{"compound": "a-In-Zn-O (cation ratio In:Zn = 1:1)", "system": "In atom (neighbours O at 2.11, 2.12, 2.14, 2.15 and 2.16 Å; nearest metal Zn at 3.19 Å; 2.42 Å from the defect) at interstitial H (charge +1; as a hydroxyl; nearest metals Zn at 2.2 Å, Zn at 2.3 Å, In at 2.4 Å, Zn at 2.8 Å and In at 2.9 Å)", "method": "HSE06 ΔSCF on r²SCAN geometries", "remark": "not checked against measurements; a learned potential made the glass; without the cell's charged background, about 0.2 eV higher per unit of positive charge", "In 3d core-level binding energy shift relative to the In average in the defect-free film [eV]": 0.05}
{"compound": "interstitial Ni in amorphous Al2O3", "system": "defect charge 0, energetically preferred site of each cell, arithmetic mean over cells", "method": "r2SCAN", "remark": "this method missed its lab check; a learned potential made the glass", "distance between Ni and the closest atom [angstrom]": 1.86}
{"compound": "titanium tantalum nitride TiTaN2", "space_group": "I41/amd", "system": "vacancy-mediated migration of Ru, ordered alloy, substitutional on the N site, paired with a N vacancy", "method": "r2SCAN", "remark": "this method missed its lab check; diffusion in real samples may be far faster", "E_a for diffusion, equilibrium c_v, vs. N2 [eV]": 3.38}
{"compound": "bare (110) face of tungsten", "system": "SiH2I2 adsorbed on a full inhibitor layer of (dimethylamino)trimethylsilane (bound by SiMe3(NMe2) → SiC5H14N* + ½ H2; 2.0 per nm²), less one molecule per cell,, 1.48 nm² of surface per supercell", "method": "r²SCAN+rVV10", "remark": "not checked against measurements", "adsorption energy for molecular (undissociated) adsorption, negative if favorable [eV]": -3.59}
{"compound": "surface reaction SiHOC(CF3)(CHC(CF3)(O))(ads) → hfac(ads) + SiH(ads) on Rh(211)", "system": "hfac: hexafluoroacetylacetonate", "method": "optB88-vdW//rev-vdW-DF2", "remark": "not checked against measurements", "ΔE of reaction with adsorbates at infinite separation [eV]": -0.32}
{"compound": "NH2 adlayer on Mo/Si-terminated t-MoSi2(110)", "system": "slab area 1.25 × 10⁻¹⁴ cm² per cell", "method": "rev-vdW-DF2", "remark": "the surface itself rearranges; at best metastable in rev-vdW-DF2", "work function Φ at 15.2 nm⁻² [eV]": 3.07, "average Bader charge per adsorbate at a coverage of 15.2 nm⁻² [e]": -0.67}
{"compound": "gallium arsenide GaAs", "system": "Nb replacing Ga, defect conc. 1E20/cm³, zero charge, 2 unpaired e⁻", "method": "PBEsol (partly with r²SCAN force constants) + T-matrix and Boltzmann transport", "remark": "the same calculation in r2SCAN missed its lab check; leaves out scattering by the defect's spin or reorientation; from a small supercell, whose images affect the defect strongly", "mean inverse phonon lifetime at 0.5 THz from the defect mass difference alone [ns⁻¹]": 0.0016, "mean inverse phonon lifetime at 1 THz from the defect mass difference alone [ns⁻¹]": 0.035, "mean inverse phonon lifetime at 1.5 THz from the defect mass difference alone [ns⁻¹]": 0.42, "mean inverse phonon lifetime at 2 THz from the defect mass difference alone [ns⁻¹]": 3.6, "mean inverse phonon lifetime at 3 THz from the defect mass difference alone [ns⁻¹]": 3.4, "mean inverse phonon lifetime at 4 THz from the defect mass difference alone [ns⁻¹]": 0.79}
{"compound": "indium gallium zinc oxide InGaZnO4", "space_group": "P2/m", "system": "F at an interstitial site, ordered-cation model, N↑ − N↓ equivalent to 1 μB at q = 0 and 0 μB at q = -1", "method": "r²SCAN + one-dimensional multiphonon theory with HSE06 coupling", "remark": "from an extrapolated curve; other routes probably dominate; such values missed their lab check badly, and real capture can be far faster", "hole trapping cross-section at 300 K, direct multiphonon mechanism, trap charge -1 before capture [cm²]": 5.8e-18}
{"compound": "Y3Cu4Sn4", "space_group": "Immm", "system": "r2SCAN structure, axes a < b < c", "method": "PBEsol", "a-axis ρ₀λ figure of merit in the constant-mean-free-path approximation [×10⁻¹⁶ Ω m²]": 23.7, "ρ₀λ product along b (constant mean free path approximation) [×10⁻¹⁶ Ω m²]": 35.1, "ρλ along the c axis at constant λ [×10⁻¹⁶ Ω m²]": 49.3, "resistivity times electron mean free path (same λ for all states, from the directional mean of the conductivity) [×10⁻¹⁶ Ω m²]": 32.9}
{"compound": "gaseous LaCl(OiPr)", "system": "name: chloro(isopropoxo)lanthanum", "method": "ωB97M-V//ωB97X-D3(BJ)", "remark": "not checked against measurements", "adiabatic IE [eV]": 5.16}
{"compound": "gas-phase reaction CH3CH(CH3)NCCH2 → CH3CHCH2 + CH2CNH", "method": "r²SCAN-D4//PBE0-D3(BJ)", "remark": "not checked against measurements", "ΔH_rxn at 298 K [kJ/mol]": 86.4}
{"compound": "SiO2", "space_group": "P3121", "system": "α-quartz structure, in compression along [10-10], other stresses relaxed", "method": "RPBE", "true stress in compression at 12% strain [GPa]": 10.9, "true stress in compression at 14% strain [GPa]": 13.2, "true stress in compression at 16% strain [GPa]": 15.6, "true stress in compression at 18% strain [GPa]": 18.0, "true stress in compression at 20% strain [GPa]": 20.5, "true stress in compression at 22% strain [GPa]": 22.5}